DFT results

S substituting for Si at the coincidence interface of C54 TiSi2(001) with Ta-terminated WC-type TaN(0001), 1.38 nm² per solute atom, 7:19 coincidence of surface unit cells, 4.2° in-plane rotation, strain in TaN of -1.2% and -1.8%, a-axis shortest and c-axis longest by r2SCAN (remark: not checked against measurements; an idealized interface, with no sites tried inside the TaN; the host has moments that may be an artifact; the conductor would break within itself first) → free-surface segregation energy from a substitutional site in bulk TiSi2 (negative if bound) (solute on the TaN fracture surface) -3.24 eV
Cl substituting for Si at the metastable form of the coincidence interface of C54 TiSi2(001) with N-terminated wurtzite AlN(000-1), 0.79 nm² per solute atom, 4:9 coincidence of surface unit cells, 0.1° in-plane rotation, strain in AlN of 2.5% and 1.9%, a-axis shortest and c-axis longest by r2SCAN (remark: not checked against measurements; an idealized interface, with no sites tried inside the AlN; the clean interface may be only metastable; the conductor would break within itself first; includes a transfer of charge that parted faces wouldn't have) → free-surface segregation energy from a substitutional site in bulk TiSi2 (negative if bound) (solute on the AlN fracture surface) -1.65 eV